InSnSb (R3m) by HSE06 -> theoretical VBM–CBM gap 0.0 eV